1. GaCa5Br5 (C2/m): r²SCAN+rVV10 electron mass 4° off the c-axis 0.32 m₀, effective mass of conduction electrons along a direction inclined 4° to the reciprocal lattice vector a* 0.45 m₀, effective mass of electrons along the crystallographic b axis 1.4 m₀
2. MgSr2Br6 (P21/c): r²SCAN+rVV10 effective mass of electrons along the crystallographic b axis 0.30 m₀, electron mass 15° off the [10−1] direction 0.31 m₀, electron mass 20° off the [101] direction 0.33 m₀
3. ZrHSeCl (R3m): r²SCAN+rVV10 electron effective mass in the ab plane 1.6 m₀, conduction-band effective mass along c 0.78 m₀
4. PaCsOBr4 (C2/m): r²SCAN+rVV10 effective mass of electrons along the crystallographic b axis 13 m₀
5. Ac2PmK3S6 (C2/m): r²SCAN+rVV10 effective mass of electrons along the crystallographic b axis 0.51 m₀, electron effective mass in a direction tilted 5 degrees from the perpendicular to the ab plane 0.61 m₀, effective mass mn* for electrons 5° away from the a axis 0.76 m₀
6. CrSr2Br6 (P21/c): r²SCAN+U+rVV10 electron mass 6° off the c-axis 8.2 m₀, effective mass of electrons along the crystallographic b axis 21 m₀, effective mass of conduction electrons along a direction inclined 6° to the reciprocal lattice vector a* 21 m₀
7. Al2Ru3Si3 (P-1): r2SCAN electron mass 6° off the [1−10] direction 0.27 m₀, electron effective mass in a direction tilted 9 degrees from the perpendicular to the ab plane 1.5 m₀, electron mass 20° off the [110] direction 3.8 m₀
8. UCuLiS3 (Cmcm): r2SCAN conduction-band effective mass along c 1.3 m₀, electron mass parallel to the a-axis 2.7 m₀, effective mass of electrons along the crystallographic b axis 6.9 m₀
9. AgNpBr4 (P2/m): r²SCAN+rVV10 effective mass of electrons along the crystallographic b axis 6.1 m₀, electron effective mass in a direction tilted 4 degrees from the perpendicular to the ab plane 21 m₀, effective mass mn* for electrons 4° away from the a axis 37 m₀
10. MnCr3P6O24 (P1): r²SCAN+U electron mass 12° off the [1−1−1] direction 3.1 m₀, electron mass 8° off the [01−1] direction 8.0 m₀, electron mass 11° off the [111] direction 8.7 m₀
11. GaPO4 (Cc): r2SCAN electron mass 16° off the [101] direction 0.48 m₀, electron mass 12° off the [10−1] direction 0.52 m₀, effective mass of electrons along the crystallographic b axis 0.54 m₀
12. SnZr2Ca3N6 (C2/m): r2SCAN effective mass of electrons along the crystallographic b axis 0.29 m₀, electron mass 4° off the [101] direction 0.44 m₀, electron mass 6° off the [10−1] direction 1.1 m₀
13. Zr6Ba2BBr17 (I4/m): r²SCAN+rVV10 electron effective mass in the ab plane 2.0 m₀, conduction-band effective mass along c 8.9 m₀
14. FeTiTaO6 (P42nm): r²SCAN+U electron effective mass in the ab plane 8.8 m₀, conduction-band effective mass along c 3.8 m₀
15. RuPdMnO6 (C2/c): r²SCAN+U effective mass of electrons along the crystallographic b axis 1.4 m₀, electron effective mass in a direction tilted 14 degrees from the perpendicular to the ab plane 2.1 m₀, effective mass mn* for electrons 14° away from the a axis 2.3 m₀
16. Gd2Pd2O5 (P42/m): r2SCAN electron effective mass in the ab plane 2.0 m₀, conduction-band effective mass along c 1.2 m₀